DFT results

According to r²SCAN, Ti2PdNiSi4 in Pm has an avg. NN distance at the Ti site (12 neighbors) of 2.792 angstrom.